With MACE-MPA-0+D3(BJ) (machine-learned potential), we obtain for MgSn5O6 (Pm) a volume of 18 Å³ per atom.